Simulation summary

* freestanding (001)-oriented tetragonal ZrO2 (P42/nmc) thin film with a thickness of 5 cation layers, indexed on a 3.6 × 3.6 × 5.2 Å cell, bare: LDA on r2SCAN+rVV10 geometries (remark: not checked against measurements; it may have no barrier to the lower form; only metastable) surface energy (mean of both faces) 1.66 J/m2, energy relative to the bulk monoclinic (P21/c) phase 590.0 meV per cation, magnitude of the difference between its faces' vacuum levels 0.01 eV